Simulation summary

* Ga$_2$NSb (P3m1), +1.5% shear deformation between [1-100] and [0001]: DFT (LDA) shear stress component 0.278 GPa
* tetragonal rutile VO$_2$, +3% shear deformation between [001] and [100]: PBEsol+U shear stress component 3.794 GPa
* K2NiF4-type La$_2$NiO$_4$, +3.6% shear deformation between [100] and [001]: BEEF-vdW (remark: not the ground state; doubtful) shear stress component 2.108 GPa
* Ti$_3$Al (P6$_3$/mmc), +3.6% shear deformation between [1-100] and [0001]: DFT-HSE06 (remark: doubtful: the k-mesh, or the interpolation on it, may be too coarse) shear stress component 2.417 GPa
* Co$_4$PdPt$_3$ (Cm), +0.75% shear deformation between [100] and [010]: EAM (force field) shear stress component 0.546 GPa
* CeLi2In (P4/mmm), +4.5% shear strain between [001] and [100]: MS0 (remark: doubtful: the differences between the cells may be largely numerical noise or rounding) shear stress component 1.693 GPa
* blue gold (AuIn$_2$), +5.4% shear deformation between [001] and [110]: r2SCAN+SOC shear stress component 1.740 GPa
* C$_7$H$_{13}$ClN$_2$O$_5$ (P2$_1$/c), +3.6% shear deformation between [001] and [010]: DFT (LDA) (remark: doubtful: the cell isn't fully relaxed) shear stress component 0.122 GPa
* Ta2MoO8 (Cmm2), +2.25% shear strain between [010] and [001]: DFT-r2SCAN shear stress component 1.133 GPa
* CH4N2Se (Pmc21), +5.4% shear strain between [100] and [001]: DFT (LDA) (remark: doubtful: the cell may not be fully relaxed) shear stress component 0.059 GPa
* Ru$_7$Al (Fm-3m), +6.75% shear deformation between [110] and [001]: DFT-r2SCAN shear stress component 12.49 GPa
* Sn$_5$C$_3$Ge$_2$ (P3m1), +1.12% shear deformation between [1-100] and [11-20]: DFT-PBEsol shear stress component 0.542 GPa